1. MnGeTeO6 (P312): r²SCAN+U (remark: without LO-TO splitting) highest zone-center phonon frequency 701 cm-1
2. Heusler AlPd2Sc (Fm-3m): r²SCAN (remark: without LO-TO splitting) highest zone-center phonon frequency 270 cm-1
3. BaPtF6 (barium platinum fluoride) (R-3): r²SCAN (remark: without LO-TO splitting) highest zone-center phonon frequency 598 cm-1
4. Sm3MnAlS7 (samarium manganese aluminum sulfide) (P6_3): r²SCAN (remark: without LO-TO splitting) highest zone-center phonon frequency 479 cm-1